Calculated properties

At the r²SCAN+rVV10 level, PdSeS (Pca2_1, #29) shows a density of 5.84 g/cm3, a formation energy with respect to competing phases of 18 meV per atom and an E_coh of 3.72 eV atom⁻¹.

According to r²SCAN+U, a (010) slab of NiPtO3 (nickel platinum oxide) (Pna2_1, #33) has a specific surface energy of 1.93 J m-2.

According to r²SCAN+rVV10, Os4Te3Se5 (Pm, #6) has a calculated band-gap energy of 0.66 eV.

According to DD-RSH-CAM with spin-orbit coupling, rock-salt ZnO has a calculated smallest vertical gap relative to the band gap Eg, both from DD-RSH-CAM of 0.88 eV.

At the r²SCAN+U level, MnFe3O4 (P-1) shows a magnetization M of 0.12 Bohr magnetons per atom.

According to hybrid DFT (HSE06), Ba2Pb2Ti3O10 (barium lead titanium oxide) (Fmm2, #42) has a calculated band-gap energy of 3.61 eV.

At the r²SCAN+U level, CaThF6 (P321) shows a magnetization M of 0.00 Bohr magnetons per atom.

According to DFT (r2SCAN), GeSi3C4 (I-42m, #121) has a volume of 10.7 Å3/atom.

According to r²SCAN+rVV10, DyHS (P4/nmm) (remark: 4f moments left out) has a magnetization M of 0.00 Bohr magnetons per atom.

At the DFT (r2SCAN) level, K2IrVO6 (Fm-3m) shows a magnetization M of 0.18 Bohr magnetons per atom.

At the r²SCAN+rVV10 level, Bi2GaAsTe6 (R-3) shows a κL along a at 300 K (BTE, r2SCAN) of 1.80 W m⁻¹ K⁻¹, a lattice thermal conductivity along the b axis at 300 K (BTE, r2SCAN) of 1.80 W m⁻¹ K⁻¹, a phonon thermal conductivity along the c axis at 300 K from r2SCAN Boltzmann transport calculations of 0.48 W m⁻¹ K⁻¹, a phonon mean free path at 50% cumulative lattice thermal conductivity at 300 K (BTE, r2SCAN) of 35.0 nm, an average lattice thermal conductivity κL at 300 K without isotope scattering (Boltzmann transport equation, r2SCAN) of 1.37 W m⁻¹ K⁻¹ and a Γ_4ph/Γ_total of heat-carrying phonons at 300 K (r2SCAN, BTE) of 8.5 %.

According to hybrid DFT (HSE06), NO2F (Fmm2, #42) has a calculated direct band gap of 6.88 eV.

According to r²SCAN, of the electrons alone, at long wavelengths, Sr4Be2Al6O3(BO3)8 (R32, #155) has a birefringence of 0.088 and an index of refraction of 1.523.

At the r²SCAN+U level, Gd3BiTi4O14 (gadolinium bismuth titanium oxide) (P2_1, #4) shows a volume of 12.1 Å3/atom.

At the DFT (r2SCAN) level, Bi2Se2S (Pnma, #62) shows a density of 7.00 g/cm3, a formation energy with respect to competing phases of 15 meV per atom and an E_coh of 2.93 eV atom⁻¹.

According to r²SCAN+rVV10, YbBe2P2 (ytterbium beryllium phosphide) (P-3m1, #164) has a bulk modulus B of 91 GPa.

At the r²SCANh level, Rb4NaLu3Ta2O12 (C2, #5) (remark: without LO-TO splitting) shows an ω_max(Γ) of 720 cm^-1.

According to r²SCAN with the gap of HSE06, with independent particles, NaCa3Gd4Ti3Ta4NbO28 (P1) has a film extinction coefficient at 193 nm of 1.16 and a real part of the film's complex refractive index at 193 nm of 2.35.

According to Boltzmann transport at a constant relaxation time (r²SCAN's bands fitted to HSE06's, with spin-orbit coupling), NaZn2AlTe4 (sodium zinc aluminum telluride) (I-42m, #121) (temperature: 900, bands: hse06, doping: 19) has a CRTA Seebeck coefficient α at nh = 10¹⁹ cm⁻³ and T = 900 K of 466 uV/K, a hole inertial (conductivity) effective mass at 900 K for p = 10¹⁹ cm⁻³ of 1.00 m_e, a p-type complexity factor Nv*K* at 900 K and p = 10¹⁹ cm⁻³ of 1.4, a (S²σ)_max for hole doping (CRTA, τ = 10 fs, T = 900 K) of 27.9 μW/(cm K²), a (S²σ)_max for hole doping along the highest-PF axis (CRTA, τ = 10 fs, T = 900 K) of 28.6 μW/(cm K²) and a p-type PF_best/PF_worst at 900 K and the optimal doping for the best axis of 1.0.

According to DFT (r2SCAN), a (010) slab of intermetallic TaIr (Cmcm, #63) has a specific surface energy of 2.10 J m-2.

At the DFT (r2SCAN) level, CoMn3N4 (I4/mmm) shows a volume of 8.8 Å3/atom.

At the DFT (r2SCAN) level, a (010) slab of CaGa2O4 (calcium gallium oxide) (Pnma, #62) shows a specific surface energy of 1.19 J m-2.

At the HSE06, with r²SCAN's spin-orbit correction level, cubic BaZrO3 (Pm-3m) (wavelength: 243, thickness: 2000, diameter: 80, bias: 5, gap: HSE06, bands: semilocal) shows a calculated energy gap of the photodiode's absorbing layer of 4.68 eV.

At the DFT (r2SCAN) level, Hf2N (hafnium nitride) (Pnnm, #58) (no spin) shows a heat of formation of -1.35 eV atom⁻¹.